ωB97M(2)//PBE0-D3(BJ) run on gas-phase reaction Ir(thd)(CO)2 → Ir(CO)2 + thd, thd: 2,2,6,6-tetramethyl-3,5-heptanedionato (remark: not checked against measurements; spin-orbit coupling is treated only roughly) finished: enthalpy of bond dissociation at 298 K = 470.4 kJ/mol
r²SCAN+rVV10 run on one Nb atom on a defect-free, freestanding hexagonal SiO2 bilayer, at the global minimum of the potential energy surface finished: vertical distance from the sheet midplane = 2.62 angstrom, Bader charge on the Nb atom = 1.08 e, Hirshfeld magnetic moment of Nb = 2.60 μ_B, net magnetic moment (spin) = 3 μ_B, shortest niobium–oxygen distance = 1.95 angstrom, shortest niobium–silicon distance = 2.46 angstrom
PBEsol run on Ni at the [1-210](10-12) STGB in hcp Ru (tilt axis [1-210], boundary plane (10-12)), one segregated atom for every 0.69 nm² of boundary (remark: only its sign in r2SCAN was checked against measurements) finished: Δ(2γ_int) per solute atom in the Rice-Wang model, solute at its most stable site on either fracture surface (negative = embrittling) = -0.10 eV
optB88-vdW//r²SCAN+rVV10 run on clean Cu(111) surface, tetrakis(dimethylamido)hafnium adsorbed on a full inhibitor layer of (dimethylamino)dimethyl(octyl)silane (bound by SiMe2(nOct)(NMe2) → SiC12H28N* + ½ H2; 1.3 per nm²), simulation cell cross-section 1.48 nm² (remark: not checked against measurements) finished: adsorption energy for molecular (undissociated) adsorption, negative if favorable = -1.00 eV